HfTiN (hafnium titanium nitride) (P3m1, no. 156)
functional: r2SCAN
shortest Ti–N bond length: 2.13 Å
shortest Hf–N bond length: 2.23 Å

RbYF4 (Cmcm)
functional: r2SCAN
mean Rb Bader volume: 27.3 Å^3
mean Y Bader volume: 12.4 Å^3
mean F Bader volume: 18.5 Å^3

Th(HSO4)2(SO4) (P-1)
functional: r²SCAN + spin-orbit coupling
valence-band spin-splitting energy: 0.00 meV
linear-in-k valence-band spin-splitting parameter: 0.00 eV Å
spin-splitting energy ΔE (CB): 0.00 meV
conduction-band spin-splitting coefficient α: 0.00 eV Å

La8MgHf4O20 (lanthanum magnesium hafnium oxide) (Pm, no. 6)
functional: r²SCAN shifted to the HSE06 gap
refractive index at 589 nm for light polarized along b: 1.80
n at 589 nm along the indicatrix axis 44° from the crystallographic c axis: 2.14
refractive index n at 45° from [100] (λ = 589 nm): 2.39